Calculated properties

LuH2Br, neutral missing hydrogen atom (10-fold site) in a sheet, 32-atom supercell | PBEsol (remark: doubtful) | workfunction: 4.06 eV